We ran r2SCAN on an In atom (bonded to 5 O; 2.95 Å from the defect) at interstitial H (charge +1; as a hydroxyl; nearest metals Ga at 2.5 Å, In at 2.8 Å, In at 2.9 Å, In at 3.0 Å and In at 3.0 Å) in reduced-density amorphous InGaZnO<sub>4</sub> (ρ = 4.75 g cm⁻³) (remark: such values missed their lab check, which had only other elements; a learned potential made the glass; includes a lasting rearrangement of the glass) and found that its ¹¹⁵In NMR quadrupolar coupling parameter C_Q is 80 MHz and its electric-field-gradient (EFG) asymmetry η is 0.03.